First-principles data

r2SCAN, harmonic run on Co2NiBe3 in #164 finished: average force constant of the Ni atoms from the r2SCAN meta-GGA = 213 N/m